* TaRu5 in P4/mmm: r2SCAN meta-GGA density of states within about 0.2 eV of the Fermi level 0.950 states/eV per atom, Drude plasma energy (mean over directions) 7.155 eV, Drude plasma energy (in the basal plane) 7.986 eV, Drude plasma energy (along c) 5.104 eV, resistivity times mean free path, ρλ (mean over directions) 5.844 10⁻¹⁶ Ω m², resistivity times mean free path, ρλ (in the basal plane) 4.580 10⁻¹⁶ Ω m²
* PdCuSc2 in Fm-3m: sX-LDA density of states within about 0.2 eV of the Fermi level 0.646 states/eV per atom, mean Fermi velocity 5.628 10⁵ m/s
* Mn3Co4Pb in I4/mmm: DFT-LDA density of states within about 0.2 eV of the Fermi level 0.753 states/eV per atom, spin polarisation near the Fermi level 77.21 %, largest spin moment on one atom 3.114 μB
* Hg4Ag3 in I4/mmm: vdW-DF3-opt2 density of states within about 0.2 eV of the Fermi level 0.310 states/eV per atom
* RuIr in P4/mmm: DFT (PBEsol) density of states within about 0.2 eV of the Fermi level 0.892 states/eV per atom, mean Fermi velocity 7.119 10⁵ m/s, shear modulus (Hill average) 246.1 GPa, Young's modulus (Hill average) 604.5 GPa, elastic constant C11 738.2 GPa, elastic constant C12 133.3 GPa
* TaV3C4 in Pm-3m: HSE06 hybrid DFT density of states within about 0.2 eV of the Fermi level 0.406 states/eV per atom
* CaNiZn in Imma, on the lattice of CaNiAu: HSE06 hybrid DFT density of states within about 0.2 eV of the Fermi level 0.492 states/eV per atom
* Nb3Co in Pm-3n: TM density of states within about 0.2 eV of the Fermi level 0.825 states/eV per atom
* tungsten diarsenide (WAs2) in C2/m: OFR2 density of states within about 0.2 eV of the Fermi level 0.385 states/eV per atom
* NaIrF6 in R-3: r2SCAN meta-GGA (remark: doubtful: the run may have ended in a false, metastable or unconverged electronic or spin state) density of states within about 0.2 eV of the Fermi level 0.681 states/eV per atom, spin polarisation near the Fermi level -100 %
* TaIr2Ga in P4/mmm: DFT (PBEsol) density of states within about 0.2 eV of the Fermi level 0.389 states/eV per atom, mean Fermi velocity 7.545 10⁵ m/s, shear modulus (Hill average) 124.5 GPa, Young's modulus (Hill average) 324.3 GPa, elastic constant C11 466.5 GPa, elastic constant C12 154.8 GPa
* Y2Pt3CuAl2 in P3m1: r2SCAN meta-GGA density of states within about 0.2 eV of the Fermi level 0.505 states/eV per atom